When an Al (110)/ZnAl2O4 (110) Schottky contact is calculated with r2SCAN+rVV10 with HSE06 band edges (remark: this method failed a lab check: a barrier's change between two metals on one substrate), the electron injection barrier is 2.38 eV and the hole injection barrier is 3.65 eV. When a BaSnF6 (10-10)/CdO (100) junction is calculated with r2SCAN+rVV10 with HSE06 band edges, the valence band discontinuity ΔE_v (positive if higher in BaSnF6) is -4.92 eV and the conduction band discontinuity ΔE_c (positive if higher in BaSnF6) is 1.95 eV. When a MgNb2O6 (010)/ZnWO4 (010) junction is calculated with r2SCAN+rVV10 with HSE06 band edges, the valence band discontinuity ΔE_v (positive if higher in MgNb2O6) is 0.139 eV and the conduction band discontinuity ΔE_c (positive if higher in MgNb2O6) is 0.974 eV. When P63/mmc Nd(0001) on Pnma Ru4Si3(001) is calculated with r2SCAN+rVV10, the work of separation W_sep is 3.40 J/m^2, the closest atomic contact across the interface is 2.57 Å and the ΔΦ (Nd relative to Ru4Si3) is -1.21 eV. When Nb5Se4 (110) grown on GdTaO4 (11-1) is calculated with r2SCAN+rVV10, the closest atomic contact across the interface is 2.14 Å and the interface dipole potential is -0.0478 eV. We ran r2SCAN+rVV10 with HSE06 band edges on a SnS (100)/KDyS2 (10-14) junction (remark: 4f levels left out) and found that its valence band discontinuity ΔE_v (positive if higher in SnS) is 1.29 eV and its conduction band discontinuity ΔE_c (positive if higher in SnS) is -0.644 eV. We ran r2SCAN+rVV10 on CdZnTe2 (100) [zincblende (110)] grown on TaON (11-1) and found that its work of separation W_sep is 0.428 J/m^2, its closest atomic contact across the interface is 2.38 Å and its interface dipole potential is -0.00952 eV. When Ti2O (01-11) grown on Cu (111), coincidence cell 4 is calculated with r2SCAN+rVV10, the work of separation W_sep is 2.99 J/m^2, the closest atomic contact across the interface is 2.55 Å and the ΔΦ (Ti2O relative to Cu) is -1.32 eV. When Ag3Sn (100) grown on CaCN2 (01-12) is calculated with r2SCAN+rVV10, the closest atomic contact across the interface is 2.44 Å and the interface dipole potential is 1.17 eV. We ran r²SCAN on VGe (space group P213, cubic) and found that its B_0 is 168 GPa. We ran r2SCAN+rVV10 on YB2 (10-11) grown on WS2 (0001) and found that its closest atomic contact across the interface is 2.82 Å and its interface dipole potential is -1.06 eV. We ran HSE06 with spin-orbit coupling where it matters, over all directions on Zn4BeS5 (space group I-4m2, tetragonal) and found that its conduction-band effective mass is 0.25 m_0.